Computed values

- reaction Rh(EtCp)(chd)* + H* → Rh(chd)* + EtCpH* on Rh(211), EtCpH: 1-ethylcyclopentadiene, chd: 1,3-cyclohexadiene: optB88-vdW//rev-vdW-DF2 (remark: this method puts whole depositions too far uphill; an adsorbate's ring lies on the surface, and has nearly left its metal) ΔEr (each adsorbed species calculated separately) -1.43 eV
- reaction of TaBr5 with CH3SH to form Ta(CH3S)Br4 and HBr in the gas phase: ωB97M-V//ωB97X-D3(BJ) (remark: this method missed its lab check on activation energies) activation enthalpy at 298 K relative to the separated reactants on the singlet surface 20.1 kJ mol⁻¹
- SnF4(001), ligand transfer F* + BCl3 → Cl* + BFCl2, which hands Cl to a top Sn atom (originally bonded to 6 F; already with 1 Cl in place of as many F), 1.65 nm² cell: r²SCAN+rVV10 (remark: this method missed its lab check on barriers) Ea from the adsorbed state 0.78 eV, ETS relative to the separated reactants 0.49 eV, reverse barrier height referenced to the adsorbed products 0.13 eV
- dissociation of adsorbed AlI3 into adsorbed AlI2 and I on Al/Ir-terminated IrAl(110) with 7.8 preadsorbed Cl atoms per nm², cell cross-section 1.02 nm^2: optB88-vdW//rev-vdW-DF2 (remark: the same calculation in rev-vdW-DF2 missed its lab check on clean surfaces' barriers; the layer rearranges into a higher form than its reference, and a lower one may exist; the barrier may be too high, as the path starts above the reactants' lowest state; the saddle is mainly another motion than the bond's breaking) activation barrier relative to the adsorbed reactant 0.63 eV
- polar Pca2₁ phase of HfO2 with 3.12 cat.% La and 3.12 cat.% P, stress-free, one Hf30LaPO64 SQS, monodomain, 1 = long axis, 3 = polarization direction with fluorite as the nonpolar reference: HSE06 (remark: not checked against measurements) piezoelectric strain constant d33 -1.1 pm/V, piezoelectric strain constant d31 -5.7 pm/V, piezoelectric strain constant d32 -1.7 pm/V, piezoelectric strain constant d15 -3.7 pm/V, piezoelectric strain constant d24 5.8 pm/V, d33,f (clamped film, along c) -3.27 pm/V
- hydroxylated (0001) surface of hexagonal La2O3 with 10.0 OH groups per square nanometer, band of the O-H stretch of weakly hydrogen-bonded OH bonded to Hf and two La (one mode per cell) at the reacting site after the step O-HfCl3* + H2O → O-HfCl2(OH)* + HCl (earlier: HfCl4 binds at O-H and loses Cl as HCl), supercell cross-section 1.2 nm²: r²SCAN+rVV10 (remark: one of several forms of this termination; the product may have lower forms) bond length averaged over the stretching bonds 0.968 Å, axial component of the bond's Cartesian interatomic force constant 46.8 eV/Å², d(H···Cl) 2.67 Å
- non-crystalline In–Ga–Zn oxide with [In]:[Ga]:[Zn] = 1:3:6, Ga atom (bonded to 4 O; 2.69 Å from the defect) at an O vacancy (charge +2; the missing O was bonded to 2 Ga and 1 Zn; nearest metals Ga at 1.8 Å, Zn at 1.9 Å, Ga at 2.7 Å, In at 3.1 Å and Zn at 3.1 Å): HSE06 on r²SCAN geometries (remark: such values missed their lab check; a learned potential made the glass) nuclear quadrupole coupling constant C_Q of ⁷¹Ga -11.0 MHz
- C (Fd-3m), As on C's site next to interstitial C, charge -1, Cs symmetry, atom: the defect's C, with 3 C as neighbours: r2SCAN (remark: the defect has a further local mode, which wasn't calculated) Einstein frequency along the stiffest axis (all other atoms fixed) 1529 cm⁻¹, single-atom vibrational frequency along the axis of intermediate stiffness with all other atoms frozen 1367 cm⁻¹, lowest principal Einstein frequency of the atom with the rest of the lattice held fixed 417 cm⁻¹
- Cu (#225), periodically ordered alloy containing 1 Mn_Cu per 16 Cu lattice sites, neutral Im-3m Cu15Mn cell: r2SCAN average lattice parameter a referred to the host unit cell 3.597 Å, μ(Mn) 3.84 Bohr magnetons
- CH3CH2OH* → CH3CH2O* + H* on Ru(0001) already carrying 2.0 × 10¹⁴ CH2CHCHCH2/cm², cell cross-section 1.02 nm^2: harmonic transition-state theory on rev-vdW-DF2 (remark: this method missed its lab check on clean surfaces' barriers; any barrier to entering the layer is left out) log10(reaction probability per collision from the gas) at 300 °C, site blocking by the layer ignored -1.3
- NTi (#225), niobium on the titanium site (NbTi), rich limits from the elemental reference phases or the onset of spontaneous vacancy formation, neglecting secondary compound phases: r2SCAN (remark: not checked against measurements) defect formation energy of dissolved Nb, Ti-rich chemical potentials, bulk Nb reference 0.80 eV, defect formation energy of dissolved Nb, N-rich chemical potentials, bulk Nb reference -1.42 eV
- rutile SnO2 (P42/mnm), Ga on Sn's site next to In on Sn's site, charge -1, spin 1/2, about Cs symmetry, nucleus: In with 6 O at 2.11 to 2.28 Å, part of the defect, 2.28 Å from the atom with the most spin: PBEsol on HSE06 geometries (remark: the isotropic part lacks core polarization) A_iso(¹¹⁵In) -68.1 MHz, b(¹¹⁵In) (A∥ = a + 2b) -1.61 MHz
- hydroxylated monoclinic HfO2(-111), with 2.3 terminal OH, 2.3 bridging OH and 2.3 H2O per nm², recoil ejection of H from the surface, outermost H atom with 1 H-O bond to the surface, 5.961 eV recoil along the outward surface normal, 1.31 nm² cell, 0 K, single trajectory: r²SCAN molecular dynamics restoring force F acting on the recoiling H atom at 1.68 fs 5.31 eV/Å, restoring force F acting on the recoiling H atom at 3.88 fs 4.66 eV/Å, restoring force F acting on the recoiling H atom at 7.79 fs 1.12 eV/Å, restoring force F acting on the recoiling H atom at 14.72 fs -0.02 eV/Å, restoring force F acting on the recoiling H atom at 22.02 fs 0.02 eV/Å, restoring force F acting on the recoiling H atom at 29.37 fs 0.02 eV/Å
- gaseous GaH(OiPr), name: hydrido(isopropoxo)gallium: binary-encounter-Bethe (BEB) theory on G0W0 levels//ωB97X-D3(BJ) (remark: this method missed its lab check) peak value of the total electron ionisation cross-section Q_ion 14.2 Å²
- adsorbed CHNHC on Co/Si-terminated CoSi2(110): rev-vdW-DF2 minimum adsorbate–surface C–Co distance 1.84 Å, minimum adsorbate–surface C–Si distance 1.88 Å, longest C–N bond in the adsorbed species 1.46 Å, internal N-H bond length of the adsorbate 1.03 Å, internal C-H bond length of the adsorbate 1.10 Å
- AlOs (#221), V(Al) migration, self-diffusion: RPBE on r²SCAN geometries (remark: not checked against measurements; activation energies built on it missed their lab check) 3D migration barrier 3.50 eV